Calculated properties

O-covered TiN(111) (1 ML O in the sites the next N layer would occupy), 1/3 of the O carrying H, reaction Ru(tmm)(CO)3 → Ru(tmm)(CO)2* + CO (Ru(tmm)(CO)3 = tricarbonyl(trimethylenemethane)ruthenium), 0.93 nm² slab cell, gas phase at 10 Pa; transition-state theory on r2SCAN+rVV10 (remark: this method missed its lab check on sticking probabilities; a structure isn't fully relaxed; an approximate top, which may be no true saddle; with estimated vibrations); log10 of the net turnover frequency in s⁻¹ at 150 °C, neglecting competing reactions -13.8; log10 of the net turnover frequency in s⁻¹ at 250 °C, neglecting competing reactions -11.3; log10 of the net turnover frequency in s⁻¹ at 350 °C, neglecting competing reactions -9.5; log10 of the net turnover frequency in s⁻¹ at 450 °C, neglecting competing reactions -8.2
β-Si3N4(0001) with 6.0 OH and 6.0 NH per nm², carrying the product of Mo(CO)6 → Mo(CO)5* + CO, reaction Mo(CO)5* + H2 → Mo(CO)4(H2)* + CO, 1.50 nm² cell, gas at 10 Pa; transition-state theory on HSE06-D3(BJ)//r2SCAN+rVV10 (remark: not checked against measurements; the ligand could probably leave far faster unaided; the slab has a lower form); log10 of the net turnover frequency in s⁻¹ at 150 °C, neglecting competing reactions -7.1; log10 of the net turnover frequency in s⁻¹ at 250 °C, neglecting competing reactions -4.5; log10 of the net turnover frequency in s⁻¹ at 350 °C, neglecting competing reactions -2.7; log10 of the net turnover frequency in s⁻¹ at 450 °C, neglecting competing reactions -1.4
a-TiO2 slab with 4.1 surface OH per nm², reaction O-H* + MoCl5 → O-MoCl4* + HCl at a full inhibitor layer of aniline (bound by aniline + OH* → C6H6N* + H2O; 2.7 per nm²), 1.46 nm² slab cell, gas phase at 10 Pa; transition-state theory on optB88-vdW//r2SCAN+rVV10 (remark: not checked against measurements; from a constrained structure, not a true saddle; its electronic state is in doubt; one patch of a glass that a learned potential made; the products lie above the transition state; with estimated vibrations); log10 of the net turnover frequency in s⁻¹ at 250 °C, neglecting competing reactions 2.6; log10 of the net turnover frequency in s⁻¹ at 400 °C, neglecting competing reactions 1.8; log10 of the net turnover frequency in s⁻¹ at 550 °C, neglecting competing reactions 1.2
methylated amorphous SiO2 with 2.8 × 10¹⁴ Si-CH3/cm² and 1.4 × 10¹⁴ OH/cm² (SiOCH model), reaction C5H9O2* + H2 → tBuCOOH + H* at a full inhibitor layer of pivalic acid (bound by tBuCOOH + OH* → C5H9O2* + H2O; 0.7 per nm²), 1.45 nm² slab cell, gas phase at 10 Pa; transition-state theory on ωB97M-V//r2SCAN+rVV10 (remark: r2SCAN+rVV10 missed its lab check on layers' densities and losses; one patch of a glass that a learned potential made; the slab may have a lower form); log10 of the net turnover frequency in s⁻¹ at 150 °C, neglecting competing reactions -20.8; log10 of the net turnover frequency in s⁻¹ at 250 °C, neglecting competing reactions -16.4; log10 of the net turnover frequency in s⁻¹ at 350 °C, neglecting competing reactions -13.4; log10 of the net turnover frequency in s⁻¹ at 450 °C, neglecting competing reactions -11.3